C4H16Cl4CuN6 (C2/c); r²SCAN+rVV10; electrons per atom (filled shells, Cu 3d): 9.4; band centre from the valence band top (filled shells, Cu 3d): -1.95 eV; electrons per atom (filled shells, C 2p): 2.5; band centre from the valence band top (filled shells, C 2p): -5.51 eV; electrons per atom (filled shells, N 2p): 3.9; band centre from the valence band top (filled shells, N 2p): -5.30 eV
BiInTe3 (P2_1/m, no. 11); r²SCAN+rVV10; electrons per atom (filled shells, Bi 6s): 2.0; band centre from the valence band top (filled shells, Bi 6s): -10.79 eV; electrons per atom (filled shells, Bi 6p): 2.5; electrons per atom (filled shells, In 5s): 1.1; band centre from the valence band top (filled shells, In 5s): -6.12 eV; electrons per atom (filled shells, In 5p): 1.7
La4Bi2SeS (Imma, no. 74); r²SCAN+rVV10; electrons per atom (filled shells, La 5d): 2.0; electrons per atom (filled shells, La 4f): 0.2; band centre from the Fermi level (filled shells, La 4f): -1.98 eV; electrons per atom (filled shells, Bi 6s): 1.5; band centre from the Fermi level (filled shells, Bi 6s): -10.73 eV; electrons per atom (filled shells, Bi 6p): 3.6
SnMo5O8 (P21/c); r²SCAN+U; electrons per atom (filled shells, Sn 5s): 1.7; band centre from the valence band top (filled shells, Sn 5s): -4.40 eV; electrons per atom (filled shells, Sn 5p): 1.0; band centre from the valence band top (filled shells, Sn 5p): -3.79 eV; electrons per atom (filled shells, Mo 4d): 4.2; band centre from the valence band top (filled shells, Mo 4d): -3.35 eV
C12H14ClN5O4 (P-1, no. 2); r²SCAN+rVV10; electrons per atom (filled shells, C 2p): 2.4; band centre from the valence band top (filled shells, C 2p): -6.11 eV; electrons per atom (filled shells, H 1s): 0.6; band centre from the valence band top (filled shells, H 1s): -6.13 eV; electrons per atom (filled shells, O 2p): 4.3; band centre from the valence band top (filled shells, O 2p): -4.87 eV
Co4Ni15Ir (P4/mmm); DFT-r2SCAN; electrons per atom (filled shells, Co 3d): 7.7; band centre from the Fermi level (filled shells, Co 3d): -3.09 eV; electrons per atom (filled shells, Ni 3d): 8.8; band centre from the Fermi level (filled shells, Ni 3d): -2.47 eV; electrons per atom (filled shells, Ir 5d): 8.1; band centre from the Fermi level (filled shells, Ir 5d): -3.46 eV
Tl2GaCl3 (Immm, no. 71); r²SCAN+rVV10; electrons per atom (filled shells, Tl 6s): 1.9; band centre from the valence band top (filled shells, Tl 6s): -3.95 eV; electrons per atom (filled shells, Tl 6p): 0.8; electrons per atom (filled shells, Ga 4s): 1.9; band centre from the valence band top (filled shells, Ga 4s): -3.04 eV; electrons per atom (filled shells, Ga 4p): 0.8
Cs3RbK4Br8 (R-3m, no. 166); r²SCAN+rVV10; electrons per atom (filled shells, Br 4p): 5.8; band centre from the valence band top (filled shells, Br 4p): -0.42 eV
Ni8AlSi2 (Immm, no. 71); DFT-r2SCAN; electrons per atom (filled shells, Ni 3d): 8.9; band centre from the Fermi level (filled shells, Ni 3d): -2.04 eV; electrons per atom (filled shells, Al 3p): 2.5; band centre from the Fermi level (filled shells, Al 3p): -4.14 eV; electrons per atom (filled shells, Si 3p): 3.1; band centre from the Fermi level (filled shells, Si 3p): -4.76 eV
(NH4)2Fe3(P2O7)2·2H2O (P21/c); r²SCAN+U+rVV10; electrons per atom (filled shells, P 3p): 1.1; band centre from the valence band top (filled shells, P 3p): -7.27 eV; electrons per atom (filled shells, O 2p): 5.1; band centre from the valence band top (filled shells, O 2p): -5.11 eV
AlTa4Te6Se2 (Imm2, no. 44); r²SCAN+rVV10; electrons per atom (filled shells, Al 3p): 1.9; electrons per atom (filled shells, Ta 5d): 4.0; band centre from the valence band top (filled shells, Ta 5d): -2.50 eV; electrons per atom (filled shells, Te 5s): 1.7; band centre from the valence band top (filled shells, Te 5s): -11.60 eV; electrons per atom (filled shells, Te 5p): 4.3
Ba3CaRuO6 (R-3c, no. 167); DFT-r2SCAN; electrons per atom (filled shells, Ba 5p): 5.8; band centre from the valence band top (filled shells, Ba 5p): -12.52 eV; electrons per atom (filled shells, Ru 4d): 5.9; band centre from the valence band top (filled shells, Ru 4d): -3.87 eV; electrons per atom (filled shells, O 2p): 5.1; band centre from the valence band top (filled shells, O 2p): -3.40 eV
K2PuS3 (C2/m, no. 12); r²SCAN+rVV10; electrons per atom (filled shells, K 3p): 6.0; band centre from the valence band top (filled shells, K 3p): -13.01 eV; electrons per atom (filled shells, Pu 6d): 2.4; electrons per atom (filled shells, Pu 5f): 5.0; band centre from the valence band top (filled shells, Pu 5f): -1.26 eV; electrons per atom (filled shells, S 3p): 4.7
Mg2CoRuGe2 (Ibam, no. 72); DFT-r2SCAN; electrons per atom (filled shells, Co 3d): 8.1; band centre from the Fermi level (filled shells, Co 3d): -1.74 eV; electrons per atom (filled shells, Ru 4d): 7.7; band centre from the Fermi level (filled shells, Ru 4d): -2.55 eV; electrons per atom (filled shells, Ge 4s): 1.5; band centre from the Fermi level (filled shells, Ge 4s): -9.27 eV
CaIn6Ga (P4/mmm, no. 123); DFT-r2SCAN; electrons per atom (filled shells, Ga 4p): 1.7; band centre from the Fermi level (filled shells, Ga 4p): -3.77 eV
K3FeO2 (P41212); DFT-r2SCAN; electrons per atom (filled shells, K 3p): 5.9; band centre from the valence band top (filled shells, K 3p): -14.65 eV; electrons per atom (filled shells, Fe 3d): 6.4; band centre from the valence band top (filled shells, Fe 3d): -2.02 eV; electrons per atom (filled shells, O 2p): 5.2; band centre from the valence band top (filled shells, O 2p): -3.14 eV
K2ScCl5 (Pnma); r²SCAN+rVV10; electrons per atom (filled shells, K 3p): 6.0; band centre from the valence band top (filled shells, K 3p): -11.42 eV; electrons per atom (filled shells, Sc 3d): 1.5; electrons per atom (filled shells, Cl 3p): 5.6; band centre from the valence band top (filled shells, Cl 3p): -1.31 eV
La2ScSi2 (P4/mbm, no. 127); DFT-r2SCAN; electrons per atom (filled shells, Si 3p): 3.0; band centre from the Fermi level (filled shells, Si 3p): -2.18 eV
Y3RuI3 (P2_1/m, no. 11); r²SCAN+rVV10; electrons per atom (filled shells, Y 4d): 2.0; band centre from the Fermi level (filled shells, Y 4d): -2.57 eV; electrons per atom (filled shells, Ru 4d): 7.5; band centre from the Fermi level (filled shells, Ru 4d): -2.05 eV; electrons per atom (filled shells, I 5p): 5.3; band centre from the Fermi level (filled shells, I 5p): -4.65 eV
Cs2Pb2USe6 (C2/m, no. 12); r²SCAN+rVV10; electrons per atom (filled shells, U 5f): 2.8; band centre from the valence band top (filled shells, U 5f): -0.96 eV; electrons per atom (filled shells, Se 4p): 4.5; band centre from the valence band top (filled shells, Se 4p): -1.61 eV
AgCd3Zr3F20 (P6_3/m, no. 176); DFT-r2SCAN; electrons per atom (filled shells, F 2p): 5.6; band centre from the valence band top (filled shells, F 2p): -2.72 eV
CsCdCo2Cl8 (P-1, no. 2); r²SCAN+U+rVV10; electrons per atom (filled shells, Cs 5p): 6.0; band centre from the valence band top (filled shells, Cs 5p): -6.17 eV; electrons per atom (filled shells, Cd 4d): 10; band centre from the valence band top (filled shells, Cd 4d): -7.00 eV; electrons per atom (filled shells, Co 3d): 7.1; band centre from the valence band top (filled shells, Co 3d): -3.52 eV
AgAu6Sn (Amm2); DFT-r2SCAN; electrons per atom (filled shells, Ag 4d): 9.9; band centre from the Fermi level (filled shells, Ag 4d): -4.76 eV; electrons per atom (filled shells, Au 5d): 9.8; band centre from the Fermi level (filled shells, Au 5d): -4.49 eV; electrons per atom (filled shells, Sn 5s): 1.6; band centre from the Fermi level (filled shells, Sn 5s): -7.64 eV
Ba2Au4InSi3 (P-4m2, no. 115); DFT-r2SCAN; electrons per atom (filled shells, Ba 5p): 6.0; band centre from the Fermi level (filled shells, Ba 5p): -13.29 eV; electrons per atom (filled shells, Au 5d): 9.6; band centre from the Fermi level (filled shells, Au 5d): -5.06 eV; electrons per atom (filled shells, In 5s): 1.4; band centre from the Fermi level (filled shells, In 5s): -5.52 eV
PbMoO3(SeO3) (P-1, no. 2); DFT-r2SCAN; electrons per atom (filled shells, Se 4p): 2.1; band centre from the valence band top (filled shells, Se 4p): -4.83 eV; electrons per atom (filled shells, O 2p): 4.8; band centre from the valence band top (filled shells, O 2p): -2.90 eV
PbSiF6 (R-3m); DFT-r2SCAN; electrons per atom (filled shells, F 2p): 5.6; band centre from the valence band top (filled shells, F 2p): -2.31 eV
Ni5RhIn3Sn3 (Pmm2, no. 25); DFT-r2SCAN; electrons per atom (filled shells, In 5p): 2.3; band centre from the Fermi level (filled shells, In 5p): -3.68 eV; electrons per atom (filled shells, Sn 5s): 1.5; band centre from the Fermi level (filled shells, Sn 5s): -7.85 eV; electrons per atom (filled shells, Sn 5p): 2.6; band centre from the Fermi level (filled shells, Sn 5p): -3.72 eV
NaAc2MnO6 (P2_1/c, no. 14); r²SCAN+U; electrons per atom (filled shells, O 2p): 4.8; band centre from the Fermi level (filled shells, O 2p): -1.78 eV
NiRhO4 (I4_1md, no. 109); r²SCAN+U; electrons per atom (filled shells, Ni 3d): 8.0; band centre from the Fermi level (filled shells, Ni 3d): -3.64 eV; electrons per atom (filled shells, Rh 4d): 6.7; band centre from the Fermi level (filled shells, Rh 4d): -4.10 eV; electrons per atom (filled shells, O 2p): 4.8; band centre from the Fermi level (filled shells, O 2p): -3.79 eV
Ag2HfSn (P4/mmm, no. 123); DFT-r2SCAN; electrons per atom (filled shells, Ag 4d): 9.8; band centre from the Fermi level (filled shells, Ag 4d): -4.93 eV; electrons per atom (filled shells, Hf 5d): 3.2; band centre from the Fermi level (filled shells, Hf 5d): -2.10 eV; electrons per atom (filled shells, Sn 5s): 1.4; band centre from the Fermi level (filled shells, Sn 5s): -7.74 eV
monoclinic nickel diphosphide; DFT-r2SCAN; electrons per atom (filled shells, Ni 3d): 8.8; band centre from the valence band top (filled shells, Ni 3d): -1.96 eV; electrons per atom (filled shells, P 3p): 3.5; band centre from the valence band top (filled shells, P 3p): -4.33 eV
K4Pa3SnO12 (Im-3m, no. 229); DFT-r2SCAN; electrons per atom (filled shells, Sn 5s): 0.7; band centre from the Fermi level (filled shells, Sn 5s): -5.73 eV; electrons per atom (filled shells, Sn 5p): 0.9; band centre from the Fermi level (filled shells, Sn 5p): -2.95 eV; electrons per atom (filled shells, O 2p): 4.7; band centre from the Fermi level (filled shells, O 2p): -1.62 eV